Computed values

With PBE0-D3(BJ) on r2SCAN+rVV10 geometries, we obtain for the reaction Si-CH3 + H2S → Si-SH + CH4 of one molecule with one Si-CH3 bond in carbon-doped oxide (SiCOH) with one CH3 per Si (amorphous Si₂₂C₂₂O₃₃H₆₆ model) (search over bonds of this kind, lowest result) (remark: barely checked against measurements; the glass is a bond-switching model; probably about 0.2 eV too low, to judge by coupled cluster on molecules) an ETS (vs. free gas + empty glass) of 1.86 eV.
With rev-vdW-DF2 on r2SCAN+rVV10 geometries, we obtain for the reaction La-O + H2 → La-H + H-O of one molecule with one La-O bond in amorphous La2Si2O7 (at one 2.64 Å bond picked as typical, with the attacked La bonded to 8 O, and the leaving O to 1 Si and 3 La at angles of 94°, 98° and 113° to the bond) (remark: barely checked against measurements; a learned potential made the glass; other bonds change too; probably about 0.2 eV too low, to judge by coupled cluster on molecules; the search is unsure in glasses with a metal; the attacked bond doesn't fully break) an ETS (vs. free gas + empty glass) of 2.13 eV and a barrier to reaction from the molecule's energetically most favourable state beside the bond of 2.03 eV.
Calculations on the reaction S-S + CH3OH → S-OCH3 + H-S of one molecule with one S-S bond in amorphous GeS2 (at one 2.06 Å bond picked for a low product, with the attacked S bonded to 1 S and 1 Ge, and the leaving S to 1 S and 1 Ge at an angle of 95° to the bond) with rev-vdW-DF2 on r2SCAN+rVV10 geometries (remark: barely checked against measurements; a learned potential made the glass; probably about 0.2 eV too low, to judge by coupled cluster on molecules; the highest of 2 saddles) yield an ETS (vs. free gas + empty glass) of 2.52 eV and a barrier to reaction from the molecule's energetically most favourable state beside the bond of 2.88 eV.
With rev-vdW-DF2 on r2SCAN+rVV10 geometries, we obtain for the reaction Si-CH3 + H2S → Si-SH + CH4 of one molecule with one Si-CH3 bond in methyl-terminated OSG (SiCOH) with Me/Si ≈ 0.33 (Si₃₀C₁₀O₅₅H₃₀ cell) (scission of a representative 1.84 Å bond, with 3 O and 1 C around the attacked silicon and 3 H and 1 Si around the leaving carbon, whose other bonds lie 107°, 113° and 114° from it) (remark: barely checked against measurements; the glass is a bond-switching model; probably about 0.2 eV too low, to judge by coupled cluster on molecules) an ETS (vs. free gas + empty glass) of 2.30 eV and a barrier to reaction from the molecule's energetically most favourable state beside the bond of 2.73 eV.
Calculations on the reaction Ge-O + NH3 → Ge-NH2 + H-O of one molecule with one Ge-O bond in glassy GeO₂ (typical-bond average, N = 3) with PBE0-D3(BJ) on r2SCAN+rVV10 geometries (remark: barely checked against measurements; a learned potential made the glass; probably about 0.2 eV too low, to judge by coupled cluster on molecules; at some sites the attacked bond doesn't fully break; a higher saddle may lie on the way; at some sites it includes a lasting rearrangement of the glass; at some sites a higher saddle may lie on the way) yield an ETS (vs. free gas + empty glass) of 1.04 eV.
With r2SCAN+rVV10, we obtain for the reaction Si-O + CH3OH → Si-OCH3 + H-O of one molecule with one Si-O bond in porous organosilicate glass (SiCOH) with two methyl groups to three Si (modelled as Si27C18O45H54) (at one 1.63 Å bond picked for a low product, with the attacked Si bonded to 3 O and 1 C, and the leaving O to 2 Si at an angle of 138° to the bond) (remark: barely checked against measurements; the glass is a bond-switching model; probably about 0.2 eV too low, to judge by coupled cluster on molecules; the highest of 2 saddles; a higher saddle may lie on the way) an ETS (vs. free gas + empty glass) of 1.13 eV and a barrier to reaction from the molecule's energetically most favourable state beside the bond of 1.52 eV.
With rev-vdW-DF2 on r2SCAN+rVV10 geometries, we obtain for the reaction In-O + H2 → In-H + H-O of one molecule with one In-O bond in glassy InGaZnO₄ (one site picked for a low TS, d(In–O) = 2.2 Å, CN(attacked In) = 5 O, CN(leaving O) = 2 Zn + 2 In, angles to the bond at O = 103°, 104°, 105°) (remark: barely checked against measurements; a learned potential made the glass; other bonds change too; probably about 0.2 eV too low, to judge by coupled cluster on molecules; the search is unsure in glasses with a metal; reducing the cations instead may be far more favourable; includes a lasting rearrangement of the glass) an ETS (vs. free gas + empty glass) of 1.04 eV.
Calculations on the reaction As-Se + H2 → As-H + H-Se of one molecule with one As-Se bond in amorphous As2Se3 (at one 2.44 Å bond picked for a low transition state, with the attacked As bonded to 3 Se, and the leaving Se to 2 As at an angle of 84° to the bond) with PBE0-D3(BJ) on r2SCAN+rVV10 geometries (remark: barely checked against measurements; a learned potential made the glass; other bonds change too; probably about 0.2 eV too low, to judge by coupled cluster on molecules) yield an ETS (vs. free gas + empty glass) of 1.16 eV and a barrier to reaction from the molecule's energetically most favourable state beside the bond of 1.00 eV.
With r2SCAN on r2SCAN+rVV10 geometries, we obtain for the reaction Ge-Se + H2O → Ge-OH + H-Se of one molecule with one Ge-Se bond in glassy GeSe (one site chosen for a low-lying TS, d(Ge–Se) = 2.52 Å, ∠Ge–Se–Ge = 89°, 3 Se on the attacked Ge, 2 Ge on the leaving Se) (remark: barely checked against measurements; a learned potential made the glass; probably about 0.2 eV too low, to judge by coupled cluster on molecules; the attacked bond doesn't fully break; a higher saddle may lie on the way) an ETS (vs. free gas + empty glass) of 0.68 eV and a barrier to reaction from the molecule's energetically most favourable state beside the bond of 0.87 eV.
With r2SCAN on r2SCAN+rVV10 geometries, we obtain for the reaction Y-O + NH3 → Y-NH2 + H-O of one molecule with one Y-O bond in amorphous Y2O3 (lowest found in a search over such bonds) (remark: barely checked against measurements; a learned potential made the glass; probably about 0.2 eV too low, to judge by coupled cluster on molecules; the search is unsure in glasses with a metal; the attacked bond doesn't fully break) an ETS (vs. free gas + empty glass) of 0.14 eV.
Calculations on the reaction La-O + H2O → La-OH + H-O of one molecule with one La-O bond in glassy La₂O₃ (one scissile bond of 2.45 Å picked for a low-energy TS, attacked La centre bearing 6 O, departing O bearing 4 La at 91°, 102° and 152° to the scissile bond) with rev-vdW-DF2 on r2SCAN+rVV10 geometries (remark: barely checked against measurements; a learned potential made the glass; other bonds change too; probably about 0.2 eV too low, to judge by coupled cluster on molecules; the search is unsure in glasses with a metal; the attacked bond doesn't fully break) yield an ETS (vs. free gas + empty glass) of -1.30 eV.
Calculations on the reaction Si-N + HCl → Si-Cl + H-N of one molecule with one Si-N bond in a-SiCN:H with 21 at.% H (modeled as Si₄₆N₃₂C₂₆H₂₈) (typical-bond average, N = 2) with r2SCAN+rVV10 (remark: barely checked against measurements; the glass is a bond-switching model; this glass's gap and easiest reactions may be those of defects; probably about 0.2 eV too low, to judge by coupled cluster on molecules; many such bonds gave no path; the molecule may have easier ways to react; at some sites the attacked bond doesn't fully break) yield an ETS (vs. free gas + empty glass) of 0.78 eV and a barrier to reaction from the molecule's energetically most favourable state beside the bond of 0.58 eV.
With rev-vdW-DF2 on r2SCAN+rVV10 geometries, we obtain for the reaction Si-O + H2 → Si-H + H-O of one molecule with one Si-O bond in non-crystalline SiOₓ of composition x = 1.5 (Si₄₄O₆₆ cell) (for one representative 1.6 Å Si–O bond, attacked Si coordinated by 4 O, leaving O by 2 Si, Si–O–Si angle 156°) (remark: barely checked against measurements; the glass is a bond-switching model; probably about 0.2 eV too low, to judge by coupled cluster on molecules; the attacked bond doesn't fully break; a higher saddle may lie on the way) an ETS (vs. free gas + empty glass) of 2.45 eV and a barrier to reaction from the molecule's energetically most favourable state beside the bond of 2.19 eV.
With rev-vdW-DF2//r2SCAN+rVV10, we obtain for the etch step (*O)3SiF + Cl(g) → (*O)2SiClF + *O• (Cl• breaking the Si-O back bond, from the Si side) on non-crystalline SiO₂ with 4.1 F atoms per square nanometre (one Si at the site coordinated before the step to F at 1.56 Å and O at 1.61, 1.62 and 1.63 Å, 1.45 nm² simulation cell) (remark: r2SCAN+rVV10 missed its lab check on barriers; one patch of a glass that a learned potential made; one site of one small amorphous model; semilocal DFT tends to lower or remove radicals' barriers; the surface is metastable, as it has a lower form; without the halogen atom's spin-orbit coupling) an ETS − E_separated reactants of 0.65 eV.
Calculations on the reaction Al-O + CH3OH → Al-OCH3 + H-O of one molecule with one Al-O bond in glassy LaAlO₃ (at a representative 1.81 Å Al–O bond, attacked Al coordinated by 4 O, leaving O by 2 Al and 2 La at 94°, 97° and 158° to the bond) with r2SCAN+rVV10 (remark: barely checked against measurements; a learned potential made the glass; other bonds change too; probably about 0.2 eV too low, to judge by coupled cluster on molecules; the search is unsure in glasses with a metal; the attacked bond doesn't fully break) yield an ETS (vs. free gas + empty glass) of 2.96 eV.
Calculations on the etch step (*Si)2(*SiH)Si(NH2) + HCl(g) → (*Si)2SiCl(NH2) + *SiH2 (HCl breaking the Si-Si dimer bond) on H-Si(100) surface (2×1, 1 H on each dimer atom) (in-plane cell area of 1.18 nm²) with HSE06-D3(BJ)//r2SCAN+rVV10 (remark: r2SCAN+rVV10 missed its lab check on barriers; a higher saddle may lie on the way) yield an energy of the transition state with respect to the infinitely separated reactants of 0.86 eV and a reverse activation barrier of 1.88 eV.
Calculations on the reaction Si-O + HBr → Si-Br + H-O of one molecule with one Si-O bond in amorphous MgSiO3 (at one 1.64 Å bond picked for a low transition state, with the attacked Si bonded to 4 O, and the leaving O to 1 Si and 2 Mg at angles of 116° and 134° to the bond) with r2SCAN on r2SCAN+rVV10 geometries (remark: barely checked against measurements; a learned potential made the glass; other bonds change too; probably about 0.2 eV too low, to judge by coupled cluster on molecules; the search is unsure in glasses with a metal; the highest of 2 saddles; a higher saddle may lie on the way) yield an ETS (vs. free gas + empty glass) of 1.46 eV.
With rev-vdW-DF2//r2SCAN+rVV10, we obtain for the reaction H2O(g) → OH* + H* (dissociative adsorption) at the two atoms of one dimer (bare As and bare As) on clean InAs(001)-β2(2×4) (the dimer is a top one, 2.96 nm² cell) (remark: r2SCAN+rVV10 missed its lab check on barriers; a higher saddle may lie on the way) an ETS − E(separated reactants) of 1.71 eV and a barrier for the reverse reaction of 0.63 eV.
With RPBE//r2SCAN+rVV10, we obtain for the reaction CCTBA → CO* + C11H10Co2O5* (dissociative adsorption) on clean monoclinic HfO₂(1̄11) (surface supercell of 1.31 nm²) (remark: r2SCAN+rVV10 missed its lab check on barriers; a higher saddle may lie on the way; a lower path may exist) an ETS − E(separated reactants) of 3.97 eV and a barrier for the reverse reaction of 1.28 eV.
Calculations on the reaction O-H* + GaCl3 → O-GaCl2* + HCl (first ligand exchange) on hydroxylated rutile SnO₂(110) with terminal OH at 4.7 nm⁻² and bridging OH at 4.7 nm⁻² (surface supercell of 1.29 nm²) with rev-vdW-DF2//r2SCAN+rVV10 (remark: r2SCAN+rVV10 missed its lab check on barriers; a lower path may exist; sensitive to the slab's thickness) yield an ETS − E(separated reactants) of -0.34 eV and a reverse barrier height with respect to the products in their adsorbed state of 0.22 eV.
With rev-vdW-DF2 on r2SCAN+rVV10 geometries, we obtain for the reaction Zn-O + HF → Zn-F + H-O of one molecule with one Zn-O bond in glassy Zn₂SiO₄ (at one representative 1.95 Å Zn–O bond, attacked Zn coordinated by 4 O, leaving O by 1 Si and 2 Zn at 109° and 135° to that bond) (remark: barely checked against measurements; a learned potential made the glass; other bonds change too; probably about 0.2 eV too low, to judge by coupled cluster on molecules; the search is unsure in glasses with a metal; the attacked bond doesn't fully break; a higher saddle may lie on the way) an ETS (vs. free gas + empty glass) of 0.87 eV.
With rev-vdW-DF2 on r2SCAN+rVV10 geometries, we obtain for the reaction Al-N + H2 → Al-H + H-N of one molecule with one Al-N bond in glassy Al₃O₃N (at one bond of length 2.04 Å chosen for a low saddle-point energy, nearest neighbours 1 O and 3 N for the attacked Al and 4 Al for the leaving N (at 107°, 110° and 112° relative to the bond)) (remark: barely checked against measurements; a learned potential made the glass; other bonds change too; probably about 0.2 eV too low, to judge by coupled cluster on molecules; the search is unsure in glasses with a metal) an ETS (vs. free gas + empty glass) of 1.31 eV and a barrier to reaction from the molecule's energetically most favourable state beside the bond of 0.58 eV.
With r2SCAN on r2SCAN+rVV10 geometries, we obtain for the reaction Si-O + HCl → Si-Cl + H-O of one molecule with one Si-O bond in non-crystalline SiOₓ of composition x = 1.75 (Si₄₀O₇₀ cell) (for one representative 1.63 Å Si–O bond, attacked Si coordinated by 4 O, leaving O by 2 Si, Si–O–Si angle 137°) (remark: barely checked against measurements; the glass is a bond-switching model; probably about 0.2 eV too low, to judge by coupled cluster on molecules) an ETS (vs. free gas + empty glass) of 1.75 eV and a barrier to reaction from the molecule's energetically most favourable state beside the bond of 1.73 eV.
Calculations on the reaction Te-O + NH3 → Te-NH2 + H-O of one molecule with one Te-O bond in glassy TeO₂ (for one representative 1.99 Å Te–O bond, attacked Te coordinated by 4 O, leaving O by 2 Te, Te–O–Te angle 126°) with PBE0-D3(BJ) on r2SCAN+rVV10 geometries (remark: barely checked against measurements; a learned potential made the glass; probably about 0.2 eV too low, to judge by coupled cluster on molecules; a higher saddle may lie on the way) yield an ETS (vs. free gas + empty glass) of 1.01 eV and a barrier to reaction from the molecule's energetically most favourable state beside the bond of 1.36 eV.
Calculations on the reaction O-GaEt2* + O3 → O-GaEt(CH2CH2-OOOH)* (oxidant's insertion; following O-H* + GaEt3 → O-GaEt2* + C2H6; the grafted Ga is bonded to one O and one OH of the surface) on (010)-oriented β-Ga₂O₃ with a hydroxylated surface, 5.8 terminal and 5.8 bridge-bonded OH per nm² (surface supercell of 1.37 nm²) with HSE06-D3(BJ)//r2SCAN+rVV10 (remark: not checked against measurements; a higher saddle may lie on the way; a lower path may exist; one determinant describes ozone poorly) yield an ETS − E(separated reactants) of 0.30 eV and a barrier for the reverse reaction of 2.47 eV.
With r2SCAN+rVV10, we obtain for the reaction W-O + HBr → W-Br + H-O of one molecule with one W-O bond in glassy WO₃ (search over bonds of this kind, lowest result) (remark: barely checked against measurements; a learned potential made the glass; its cells are open ones, with large voids; probably about 0.2 eV too low, to judge by coupled cluster on molecules; the search is unsure in glasses with a metal; the molecule may have easier ways to react; the attacked bond doesn't fully break) an ETS (vs. free gas + empty glass) of -0.23 eV.
With HSE06-D3(BJ)//r2SCAN+rVV10, we obtain for the ligand transfer Cl* + Hdmae → dmae* + HCl (dmae = 2-dimethylaminoethoxide), which hands dmae to a top Cu atom (originally bonded to 3 Cl) on CuCl(110) (cell area 1.60 nm²) (remark: r2SCAN+rVV10 missed its lab check on barriers; a bond has opened before the start, over an unknown barrier; a lower path may exist; the saddle may be that of another motion; the whole slab distorted, so it may not be the real surface) an ETS − E_separated reactants of 1.05 eV and an energy barrier of the back reaction from the adsorbed products of -0.02 eV.
Calculations on the reaction Si-C + HBr → Si-Br + H-C of one molecule with one Si-C bond in organosilicate glass (SiCOH) with 25% of its bridges as Si-CH₂-Si (Si₃₂C₁₆O₄₈H₃₂ model) (scissile bond of 1.87 Å chosen to give a low-energy product, attacked Si center bearing 2 O and 2 C, departing C bearing 2 H and 2 Si, angled 103°, 114° and 116° from that bond) with r2SCAN on r2SCAN+rVV10 geometries (remark: barely checked against measurements; the glass is a bond-switching model; other bonds change too; probably about 0.2 eV too low, to judge by coupled cluster on molecules) yield an ETS (vs. free gas + empty glass) of 3.24 eV and a barrier to reaction from the molecule's energetically most favourable state beside the bond of 3.36 eV.
With r2SCAN+rVV10, we obtain for the reaction Si-H + CH3OH → Si-OCH3 + H2 of one molecule with one Si-H bond in H₁₂Si₁₀₈ model of a-Si:H with 10% H (single Si–H bond (1.5 Å) chosen for a low TS energy, attacked Si with neighbours H at 1.50, Si at 2.32, Si at 2.36, Si at 2.37 Å, leaving H with 1 Si neighbours) (remark: barely checked against measurements; a learned potential made the glass; some cells of the glass have a lower form; probably about 0.2 eV too low, to judge by coupled cluster on molecules) an ETS (vs. free gas + empty glass) of 1.25 eV.
With PBE0-D3(BJ) on r2SCAN+rVV10 geometries, we obtain for the reaction Ge-Se + NH3 → Ge-NH2 + H-Se of one molecule with one Ge-Se bond in amorphous GeSe2 (at one 2.37 Å bond picked for a low transition state, with the attacked Ge bonded to 4 Se, and the leaving Se to 2 Ge at an angle of 101° to the bond) (remark: barely checked against measurements; a learned potential made the glass; probably about 0.2 eV too low, to judge by coupled cluster on molecules; a higher saddle may lie on the way) an ETS (vs. free gas + empty glass) of 0.32 eV and a barrier to reaction from the molecule's energetically most favourable state beside the bond of 0.75 eV.
With PBE0-D3(BJ) on r2SCAN+rVV10 geometries, we obtain for the reaction Si-N + CH3OH → Si-OCH3 + H-N of one molecule with one Si-N bond in glassy Si₂N₂O (typical-bond average, N = 3) (remark: barely checked against measurements; a learned potential made the glass; probably about 0.2 eV too low, to judge by coupled cluster on molecules; at some sites the attacked bond doesn't fully break) an ETS (vs. free gas + empty glass) of 3.00 eV.
With r2SCAN+rVV10, we obtain for the reaction Si-O + H2O → Si-OH + H-O of one molecule with one Si-O bond in amorphous TiSi2O6 (lowest found in a search over such bonds) (remark: barely checked against measurements; a learned potential made the glass; probably about 0.2 eV too low, to judge by coupled cluster on molecules; the search is unsure in glasses with a metal; the attacked bond doesn't fully break) an ETS (vs. free gas + empty glass) of -0.18 eV.